| Crystal | Case | Functional | Remark | Change in transition-state energy from the clean surface, with both energies relative to the gas [eV] |
|---|---|---|---|---|
| splitting of surface-bound N2H4 into 2 surface-bound NH2 fragments on the (0001) face of ruthenium already carrying 9.8 NH per square nanometer | 1.02 nm² surface supercell | r2SCAN+rVV10//rev-vdW-DF2 | the same calculation in rev-vdW-DF2 missed its lab check on clean surfaces' barriers; the barrier may be too high, as the path starts above the reactants' lowest state; the layer rearranges into a higher form than its reference, and a lower one may exist | 1.15 |
| reaction AlH3(N(CH3)3)* → AlH3* + N(CH3)3* on Al/Ni-terminated NiAl(110) precovered with 1.2 acac per nm² | 1.64 nm² cell, acac: acetylacetonate | rev-vdW-DF2 | this method missed its lab check on clean surfaces' barriers; only an estimate, as no saddle converged; the clean surface's cell may differ in width; the clean surface's value is doubtful | -0.06 |
| reaction Rh(acac)3* → Rh(CH3C(O)CHC(CH2)O)(acac)2* + H* on Rh(111) precovered with 2.5 CH3 per nm² | 1.57 nm² cell, acac: acetylacetonate | RPBE//rev-vdW-DF2 | the search may have missed a lower arrangement of the layer | -0.20 |
| dissociation of adsorbed SiH(CH3)3 into adsorbed Si(CH3)3 and H on F-precovered Ir(111) (11.6 F atoms per nm²) | 1.03 nm² surface supercell | optB88-vdW//rev-vdW-DF2 | the same calculation in rev-vdW-DF2 missed its lab check on clean surfaces' barriers; the clean surface's value is doubtful; it binds differently on the clean surface | -1.64 |